{"compound": "Fe2BaP4O14", "space_group": "C2/c, No. 15", "method": "HLE17", "remark": "not the ground state", "magnetic moment [μB/atom]": 0.48}
{"compound": "L12 Co3Ti", "space_group": "Pm-3m, No. 221", "system": "biaxially strained by +1.5% in the (110) plane", "method": "WC", "magnetic moment [μB/atom]": 0.67}
{"compound": "Ag2CoGeSe4", "space_group": "Pmn21", "method": "r²SCAN", "remark": "not the ground state", "magnetic moment [μB/atom]": 0.38}
{"compound": "Mo2Fe3Al", "space_group": "P4/mmm", "method": "r²SCAN", "magnetic moment [μB/atom]": 0.56}
{"compound": "Co4Ni4N", "space_group": "I4/mmm", "system": "+2.4% uniaxial strain along [001]", "method": "r²SCAN", "magnetic moment [μB/atom]": 1.04}
{"compound": "CoFCl", "space_group": "P2_1/m, No. 11", "system": "all spins aligned parallel", "method": "B3PW91", "magnetic moment [μB/atom]": 1.00}
{"compound": "MgNi2O4", "space_group": "I41/a", "system": "spins alternating (110) planes", "method": "DFT-LDA", "magnetic moment [μB/atom]": 0.00}
{"compound": "MnLa2CaO6", "space_group": "R-3, No. 148", "method": "DD-RSH-CAM", "magnetic moment [μB/atom]": 0.30}